Simulation summary

## decomposition of adsorbed MoCl5 to adsorbed MoCl4 and adsorbed Cl on silicon-terminated tetragonal MoSi2(112) with 4.8 preadsorbed chlorine atoms per square nanometer, lateral cell area: 1.24 nm²
rev-vdW-DF2 results
remark: the surface itself rearranges; the layer rearranges into a higher form than its reference, and a lower one may exist
Mo-Cl distance in the transition state (breaking bond): 2.88 Å
magnitude of the transition state's imaginary frequency (rigid slab): 114 cm-1
net Bader charge on the adsorbate in the transition state: -1.40 e
zero-point correction to the forward barrier: -0.02 eV